- SiHCl₃* → SiCl₃* + H* on Ru/Si-terminated RuSi(110) (CsCl-type) with 12.3 O per nm² already adsorbed, 0.97 nm² surface supercell: RPBE//rev-vdW-DF2 (remark: the layer has a lower arrangement that the search missed; the barrier may be too high, as the path starts above the reactants' lowest state; the surface itself rearranges; counts from the reactant's rearranged layer; the top may be too high, as its layer is in a higher form than the reactant's; the search may have missed a lower arrangement of the layer; may include a further rebuilding of the surface; the clean surface's value is doubtful) transition-state energy relative to that on the clean surface, both referenced to the gas phase 2.10 eV
- the reaction SiH4* + Br* → SiH3* + HBr* on Si-terminated Mo3Si(110) precovered with 7.4 Br per nm², 1.35 nm² cell: RPBE//rev-vdW-DF2 (remark: the barrier may be too high, as the path starts above the reactants' lowest state; the layer rearranges into a higher form than its reference, and a lower one may exist; only an estimate, as no saddle converged; it binds differently on the clean surface) transition-state energy relative to that on the clean surface, both referenced to the gas phase 5.18 eV
- *MoF₆ → *MoF₅ + *F on Mo(110) predosed with oxygen to 10.7 atoms nm⁻², 1.12 nm² surface supercell: rev-vdW-DF2 (remark: this method missed its lab check on clean surfaces' barriers; the layer has a lower arrangement that the search missed; the layer rearranges into a higher form than its reference, and a lower one may exist; the clean surface's value is doubtful) transition-state energy relative to that on the clean surface, both referenced to the gas phase 0.90 eV
- Rh(CH₂CHCH₂)(CO)₂(a) → Rh(CO)₂(a) + CH₂CHCH₂(a) on Rh(211) precovered with 7.5 × 10¹⁴ CO/cm², 1.07 nm² surface supercell: r²SCAN+rVV10//rev-vdW-DF2 (remark: the same calculation in rev-vdW-DF2 missed its lab check on clean surfaces' barriers; the layer rearranges into a higher form than its reference, and a lower one may exist; the slab's lower magnetic state isn't used; it binds differently on the clean surface; the clean surface's value is doubtful) transition-state energy relative to that on the clean surface, both referenced to the gas phase 2.29 eV
- reaction SiH2I2* → SiHI2* + H* on Si-terminated tetragonal MoSi2(112) precovered with 3.6 (Cp) per nm², 1.65 nm² surface supercell: r²SCAN+rVV10//rev-vdW-DF2 (remark: the same calculation in rev-vdW-DF2 missed its lab check on clean surfaces' barriers; the layer rearranges into a higher form than its reference, and a lower one may exist; the search may have missed a lower arrangement of the layer; the barrier may be too low, as DFT didn't follow the whole path; the clean surface was searched harder than the layer; the clean surface's cell may differ in width) transition-state energy relative to that on the clean surface, both referenced to the gas phase 1.39 eV
- reaction Ir(EtCp)(chd)* + O* → Ir(cyclo[CH2CHCHCHCHCH])(EtCp)* + OH* on Ir(211) precovered with 7.7 O per nm², 1.82 nm² cell, chd: 1,3-cyclohexadiene: RPBE//rev-vdW-DF2 (remark: the clean surface's cell may differ in width; it binds differently on the clean surface) transition-state energy relative to that on the clean surface, both referenced to the gas phase 4.14 eV
- conversion of adsorbed CH₃CH₂I to adsorbed CH₂CH₂I plus adsorbed hydrogen on Ru(0001) covered beforehand by 1.3 COD per nm², 1.59 nm² cell, cod: 1,5-cyclooctadiene: RPBE//rev-vdW-DF2 (remark: the saddle is mainly another motion than the bond's breaking; a reactant or product has no intact minimum; the clean surface's cell may differ in width; the clean surface's value is doubtful; further bonds break past the saddle) transition-state energy relative to that on the clean surface, both referenced to the gas phase 0.24 eV
- SiH₃Cl(ads) → SiH₂Cl(ads) + H(ads) on TaSi₂(101̄2) (Si termination, F precoverage 15.7 nm⁻²), 1.53 nm² surface supercell: optB88-vdW//rev-vdW-DF2 (remark: the same calculation in rev-vdW-DF2 missed its lab check on clean surfaces' barriers; the layer has a lower arrangement that the search missed; the surface itself rearranges; counts from the reactant's rearranged layer; the top may be too high, as its layer is in a higher form than the reactant's; the search may have missed a lower arrangement of the layer; may include a further rebuilding of the surface; the saddle is mainly another motion than the bond's breaking; it binds differently on the clean surface) transition-state energy relative to that on the clean surface, both referenced to the gas phase 1.69 eV
- the reaction Ni(iPr-amd)2* → Ni(iPr-amd)* + iPr-amd* on Al/Ni-terminated NiAl(110) precovered with 12.2 Al per nm², 1.64 nm² cell, iPr-amd: N,N'-diisopropylacetamidinate: optB88-vdW//rev-vdW-DF2 (remark: the same calculation in rev-vdW-DF2 missed its lab check on clean surfaces' barriers; the saddle has no imaginary mode on a rigid slab; the surface itself rearranges; the clean surface was searched harder than the layer; it binds differently on the clean surface) transition-state energy relative to that on the clean surface, both referenced to the gas phase -1.48 eV
- reaction Cu(hfac)(cod)* → Cu(cyclo[CH2CH2CHCHCH2CHCHCH])(hfac)* + H* on Al-terminated θ-CuAl2(001) precovered with 21.9 Cu per nm², 1.83 nm² cell, cod: 1,5-cyclooctadiene, hfac: hexafluoroacetylacetonate: rev-vdW-DF2 (remark: this method missed its lab check on clean surfaces' barriers; the barrier may be far too high, as the path may not begin at the reactant's lowest pose; counts from the reactant's rearranged layer; the top may be too high, as its layer is in a higher form than the reactant's; the layer is metastable; it binds differently on the clean surface) transition-state energy relative to that on the clean surface, both referenced to the gas phase 0.83 eV
- AlCl₃(ads) → AlCl₂(ads) + Cl(ads) on Al₃Ta(110) (Al termination, I precoverage 5.7 nm⁻²), 1.4 nm² surface supercell: RPBE//rev-vdW-DF2 (remark: it binds differently on the clean surface) transition-state energy relative to that on the clean surface, both referenced to the gas phase 1.77 eV
- reaction Ni(PF₃)₄* → Ni(PF₃)₃* + PF₃* on the Ni/Si termination of NiSi(111) precovered by I at 3.9 per nm², 1.54 nm² surface supercell: RPBE//rev-vdW-DF2 (remark: the clean surface was searched harder than the layer) transition-state energy relative to that on the clean surface, both referenced to the gas phase -0.36 eV
- reaction SiH₂Cl₂* → SiHCl₂* + H* on Si-terminated PtSi(011) (axes b < a < c) precovered with 15.8 Si per nm², 1.58 nm² surface supercell: rev-vdW-DF2 (remark: this method missed its lab check on clean surfaces' barriers; the search may have missed a lower arrangement of the layer; it binds differently on the clean surface) transition-state energy relative to that on the clean surface, both referenced to the gas phase 0.26 eV
- dissociation of adsorbed SiH₃CH₃ into SiH₂CH₃* and H* on the Co/Si-terminated (100) surface of CoSi at a Cp precoverage of 1.9 nm⁻², 1.56 nm² surface supercell: RPBE//rev-vdW-DF2 (remark: the clean surface's cell may differ in width) transition-state energy relative to that on the clean surface, both referenced to the gas phase 0.03 eV
- reaction Al(CH3)2Cl* → Al(CH3)Cl* + CH3* on Al-terminated γ-TiAl(110) precovered with 17.5 F per nm², 1.37 nm² surface supercell: optB88-vdW//rev-vdW-DF2 (remark: the same calculation in rev-vdW-DF2 missed its lab check on clean surfaces' barriers; the layer has a lower arrangement that the search missed; the barrier may be too high, as the path starts above the reactants' lowest state; the surface itself rearranges; the search may have missed a lower arrangement of the layer; may include a further rebuilding of the surface; DFT didn't follow the whole path; it binds differently on the clean surface) transition-state energy relative to that on the clean surface, both referenced to the gas phase 0.92 eV
- reaction SiHCl3* → SiHCl2* + Cl* on Si-terminated MnP-type RhSi(011) (axes b < a < c) precovered with 3.8 CH2CHCH2 per nm², 1.58 nm² surface supercell: RPBE//rev-vdW-DF2 (remark: the layer has a lower arrangement that the search missed; the layer rearranges into a higher form than its reference, and a lower one may exist; the clean surface's value is doubtful; the saddle is mainly another motion than the bond's breaking; it binds differently on the clean surface; further bonds break past the saddle) transition-state energy relative to that on the clean surface, both referenced to the gas phase 0.40 eV
- AlCl₃* → AlCl₂* + Cl* on Al/Ir-terminated IrAl(110) with 2.9 preadsorbed CH₂CHCH₂ per nm², 1.02 nm² surface supercell: RPBE//rev-vdW-DF2 (remark: the saddle has no imaginary mode on a rigid slab; the clean surface's value is doubtful) transition-state energy relative to that on the clean surface, both referenced to the gas phase 0.32 eV
- SiH₃N(CH₃)₂* dissociation to SiH₂N(CH₃)₂* and H* on CH₃-precovered (8.8 nm⁻²), Si-terminated C54-TiSi₂(111), 1.36 nm² surface supercell: RPBE//rev-vdW-DF2 (remark: the barrier may be far too high, as the path may not begin at the reactant's lowest pose; the surface itself rearranges; the layer rearranges into a higher form than its reference, and a lower one may exist; may include a further rebuilding of the surface; it binds differently on the clean surface) transition-state energy relative to that on the clean surface, both referenced to the gas phase 2.27 eV
- reaction HI* → H* + I* on Al/Sc-terminated Al₃Sc(111) precovered with 6.0 I per nm², 1.16 nm² surface supercell: optB88-vdW//rev-vdW-DF2 (remark: the same calculation in rev-vdW-DF2 missed its lab check on clean surfaces' barriers; it binds differently on the clean surface; the clean surface's value is doubtful) transition-state energy relative to that on the clean surface, both referenced to the gas phase 0.39 eV
- Ni(CH₂CHCH₂)₂(ads) → Ni(CH₂CHCH₂)(ads) + CH₂CHCH₂(ads) on NiSi₂(111) (Si termination, Cl precoverage 7.8 nm⁻²), 1.15 nm² surface supercell: rev-vdW-DF2 (remark: this method missed its lab check on clean surfaces' barriers; the surface itself rearranges; the layer rearranges into a higher form than its reference, and a lower one may exist; it binds differently on the clean surface) transition-state energy relative to that on the clean surface, both referenced to the gas phase 3.18 eV
- the reaction SiH2Cl2* → SiH2Cl* + Cl* on Si-terminated IrSi(011) (axes b < a < c) precovered with 4.4 PF3 per nm², 1.57 nm² cell: rev-vdW-DF2 (remark: this method missed its lab check on clean surfaces' barriers; the clean surface's value is doubtful; it binds differently on the clean surface) transition-state energy relative to that on the clean surface, both referenced to the gas phase 1.03 eV
- elementary step Ni(CH₂CHCH₂)₂* → Ni(CH₂CHCH₂)(CH₂CCH₂)* + H* on δ-phase Ni₂Si(100) in the b < a < c axis setting (Ni termination) with Si pre-adsorbed at 13.4 per nm², 1.05 nm² surface supercell: r²SCAN+rVV10//rev-vdW-DF2 (remark: the same calculation in rev-vdW-DF2 missed its lab check on clean surfaces' barriers; the barrier may be far too high, as the path may not begin at the reactant's lowest pose; the surface itself rearranges; the clean surface was searched harder than the layer; DFT didn't follow the whole path; it binds differently on the clean surface) transition-state energy relative to that on the clean surface, both referenced to the gas phase 0.82 eV